[HSE06] Mg2SnSe4 (space group Pnma), (121) surface, ending in Se (out of 3 Se) over 2 Se (out of 3 Se) and Se, from the bulk band edges: ionization energy = 6.74 eV
[HSE06] (110) MgCu₂SiS₄ surface (space group Pmn2₁), MgS termination above CuS, from the bulk band edges: ionization energy = 5.75 eV
[r2SCAN] (001) orthorhombic HfCaO₃ surface, 2 O termination above O, from the bulk band edges: ionization energy = 6.38 eV
[r2SCAN] (111̄) La₂Ca₃Si₄ surface (space group P2₁/c), a half layer of Ca termination above La, from the bulk band edges: ionization energy = 2.24 eV
[r2SCAN] (100) Aurivillius-phase W₂Bi₂O₉ surface (space group Pbcn), a half layer of O termination above O and W, from the bulk band edges: ionization energy = 8.28 eV
[r2SCAN] (101) GaRh₂Nb₂Sb surface (space group I4̄2d), a half layer of Rh termination above NbSb, Rh and NbGa, from the bulk band edges: ionization energy = 4.37 eV
[r2SCAN+rVV10] CdIn2GeAs4 (space group I-42m), (101) surface, ending in half a plane of Cd over As, from the bulk band edges: ionization energy = 4.85 eV
[r2SCAN] (100) Ag₂SiS₃ surface (space group P2₁/c), Ag termination above S, from the bulk band edges: ionization energy = 5.73 eV
[HSE06] (112) Cu₃Sr₂O₄Br₂ surface (space group I4/mmm), Sr termination above CuO₂Br₂, from the bulk band edges: ionization energy = 4.66 eV
[HSE06] (001) MnMgSe₂ surface (space group P4̄m2), a half layer of Mn termination above Se, from the bulk band edges: ionization energy = 6.20 eV
[HSE06] (100) CuNa₂As surface (space group Cmcm), Na termination above CuAs, from the bulk band edges: ionization energy = 2.66 eV
[r2SCAN+U] (001) mullite-type Ga₂Fe₂Bi₂O₉ surface, a half layer of Bi₂O₂ termination above 2 O, from the bulk band edges: ionization energy = 4.88 eV